Simulation summary

Compound	Case	Theory	Remark	Mixing enthalpy ΔH$_{mix}$ with respect to In$_2$TeSe and In$_2$TeS in the same 2D structure [meV/atom]
In6Te3Se2S	sheet	MACE-MPA-0 (machine-learned potential)	-	1.280
In$_4$Te$_2$SeS	2D sheet	HSE06	doubtful: it includes the strain energy of another functional's geometry	-0.458
In$_8$Te$_4$SeS$_3$	2D sheet	HSE06	doubtful: it includes the strain energy of another functional's geometry	-0.387